DFT results

Compound	Case	Functional	Remark	Result
Al at the fcc Cu Σ13 (320)[001] symmetric tilt boundary	one solute atom per 0.69 nm²	RPBE	only its sign in r2SCAN was checked against measurements	Rice-Wang change in the work of separation per solute atom (negative if embrittling) (solute at its most stable site on either fracture surface) 0.16 eV
Al substituting for Mo at the (211) twin boundary in C11b MoSi2	one solute atom per 0.85 nm²	RPBE	not checked against measurements	Rice-Wang change in the work of separation per solute atom (negative if embrittling) (solute at its most stable site on either fracture surface) -1.62 eV
interstitial F at the coincidence interface of NiAl(110) with Ru(0001)	one solute atom per 0.93 nm², matched at 8:15 surface cells, rotated by 30°, Ru strained by -0.2% and -2.2%	r²SCAN	this method missed its lab check; an idealized interface, with no sites tried inside the Ru; the conductor would break within itself first	Rice-Wang change in the work of separation per solute atom (negative if embrittling) (solute on the Ru fracture surface) -2.40 eV; change in the work of separation per area (solute on the Ru fracture surface) -0.41 J/m²
K solute atom in the Σ7 (321)/[-111] symmetric tilt GB in face-centred cubic Au	one solute atom per 0.95 nm²	r²SCAN	only its sign was checked against measurements	Rice-Wang change in the work of separation per solute atom (negative if embrittling) (solute at its most stable site on either fracture surface) -1.89 eV; change in the work of separation per area (solute at its most stable site on either fracture surface) -0.32 J/m²